We ran r2SCAN+rVV10 shifted to the HSE06 gap on H2Te2O3F4 (space group Fdd2) and found that its long-wavelength limit of the optical refractive index n∞ is 1.75, its ε∞ is 3.06, its index of refraction at 589 nm is 1.78, its double refraction at long wavelengths is 0.075, its Δn at 589 nm is 0.085 and its Abbe number is 39. When SrIn2 (space group P63/mmc) is calculated with r²SCAN, the electric field gradient Vzz at Sr is 0.58 ×10²¹ V/m², the asymmetry parameter of the electric field gradient at Sr is 0.00, the unsigned quadrupole coupling constant (QCC) of Sr is 4.28 MHz, the Sr NQR frequency ν_NQR (highest line) is 0.714 MHz, the electric field gradient Vzz at In is 4.97 ×10²¹ V/m² and the asymmetry parameter of the electric field gradient at In is 0.00. When La2InAlO6 (space group P2_1/c) is calculated with r²SCAN, the elastic constant C46 is 9.4 GPa. When Sr2ZnWO6 (space group P2_1/c) is calculated with r²SCAN, the elastic constant C44 is 77.5 GPa, the elastic constant C55 is 82.1 GPa, the elastic constant C66 is 39.6 GPa, the elastic constant C15 is -3.4 GPa, the elastic constant C25 is -0.1 GPa and the elastic constant C35 is 1.7 GPa. We ran r2SCAN+rVV10 on NaTlTcBr6 (space group P-31c) and found that its volume is 32.4 Å³/atom. When Ba2Pd6GeBi (space group C2/m) is calculated with r²SCAN, the Fermi-level DOS projected onto Ba 5d orbitals (per eV per Ba atom) is 0.24, the Fermi-level DOS projected onto Pd 4d orbitals (per eV per Pd atom) is 0.27, the Fermi-level DOS projected onto Ge 4s orbitals (per eV per Ge atom) is 0.025, the Fermi-level DOS projected onto Ge 4p orbitals (per eV per Ge atom) is 0.59, the Fermi-level DOS projected onto Bi 6s orbitals (per eV per Bi atom) is 0.040 and the Fermi-level DOS projected onto Bi 6p orbitals (per eV per Bi atom) is 0.69. When C10H9ClO3 (space group P-1) is calculated with r2SCAN+rVV10, the avg. Bader vol. (C) is 9.7 Å^3, the avg. Bader vol. (H) is 5.0 Å^3, the avg. Bader vol. (O) is 15.6 Å^3 and the avg. Bader vol. (Cl) is 31.2 Å^3. When LiBaNdS3 (space group Pnma) is calculated with r2SCAN+rVV10, the m*h,a is 1.3 m₀, the mh* along c is 1.4 m₀ and the hole effective mass along b is 1.7 m₀. We ran r²SCAN on SrCuMnSe3 (space group Cmcm) and found that its Cu magnetic moment is -0.10 μ_B and its Mn magnetic moment is 4.14 μ_B. When YScMn2Si2C (space group Cm) is calculated with r²SCAN, the modulus of rigidity is 69.6 GPa, the modulus of elasticity is 171 GPa, the Poisson's ratio σ is 0.23, the D_calc is 4.78 g/cc, the B is 105 GPa and the universal anisotropy index A^U is 0.60. We ran r²SCAN on Sr2Pt4Ge3Si (space group P-4m2) and found that its hyperbolic spectral bandwidth Δ(ħω) is 0.00 eV and its interband ε2 averaged over 800–2500 nm is 35. We ran r²SCAN on NaCdVO4 (space group Cmcm) and found that its electron effective mass along the c axis is 0.98 m₀, its electron effective mass along a is 1.6 m₀ and its b-axis electron effective mass is 1.9 m₀. We ran r²SCAN on La2PdZn7 (space group P-4m2) and found that its ε″ (interband, 0.5 eV) is 101, its ε″ (interband, 0.75 eV) is 54, its ε″ (interband, 1 eV) is 39, its ε″ (interband, 1.25 eV) is 30, its ε″ (interband, 1.5 eV) is 21 and its ε″ (interband, 2 eV) is 14. We ran r2SCAN+rVV10 on C2H3AgN4 (space group C2/c) and found that its avg. Bader vol. (Ag) is 21.4 Å^3, its avg. Bader vol. (C) is 7.8 Å^3, its avg. Bader vol. (N) is 11.3 Å^3 and its avg. Bader vol. (H) is 5.9 Å^3. We ran r²SCAN on orthorhombic Ba2SiO4 and found that its K/μ is 2.12, its longitudinal speed of sound is 4.90 km s⁻¹, its S-wave velocity VS is 2.63 km s⁻¹, its average sound speed v_avg is 2.94 km s⁻¹, its TD is 348 K and its κL,min is 0.89 W/m-K. We ran r²SCAN on TiV6Al2 (space group C2/m) and found that its modulus of rigidity is 70.9 GPa, its modulus of elasticity is 179 GPa, its Poisson's ratio σ is 0.27, its D_calc is 5.17 g/cc, its B is 127 GPa and its universal anisotropy index A^U is 0.75. We ran r²SCAN on PuAgGa (space group P-6m2) and found that its shortest Ag–Ga distance is 2.78 Å and its nearest-neighbour Pu–Pu distance is 3.07 Å. When CrPSeS3 (space group C2/m) is calculated with r2SCAN+rVV10, the K/μ is 1.54, the longitudinal speed of sound is 4.18 km s⁻¹, the S-wave velocity VS is 2.46 km s⁻¹, the average sound speed v_avg is 2.73 km s⁻¹, the TD is 295 K and the κL,min is 0.67 W/m-K. When LaZnGa3 (space group I4mm) is calculated with r²SCAN, the maximum ρλ over the transport axes is 38.4 ×10⁻¹⁶ Ω m². When C14 ScFe2 (space group P6_3/mmc) is calculated with r²SCAN, the Re εr at 633 nm wavelength is 0.04 and the ε2 at 633 nm is 24. We ran r²SCAN on Hf3ZnN (space group C2/m) and found that its unsigned quadrupole coupling constant (QCC) of N is 0.386 MHz and its N NQR frequency ν_NQR (highest line) is 0.382 MHz. We ran r²SCAN on Y8Si11 (space group Imm2) and found that its unscreened free-carrier plasma energy ħω_p is 2.59 eV, its minimum unscreened plasma energy over polarizations is 1.83 eV, its energy of the lowest plasmon mode is 15.61 eV, its αs (opaque sample) is 46 %, its T_lum (film thickness 10 nm) is 23 % and its hyperbolic spectral bandwidth Δ(ħω) is 0.00 eV. When La3MoN5 (space group I4/mcm) is calculated with r²SCAN, the electric field gradient Vzz at Mo is -1.40 ×10²¹ V/m², the asymmetry parameter of the electric field gradient at Mo is 0.00, the unsigned quadrupole coupling constant (QCC) of Mo is 0.747 MHz and the Mo NQR frequency ν_NQR (highest line) is 0.224 MHz. We ran HSE on Na2SrThTe4 (space group P2/m) and found that its calculated direct band gap is 1.88 eV, its calculated electronic band gap Eg with SOC included is 1.63 eV and its calculated direct band gap with SOC is 1.63 eV.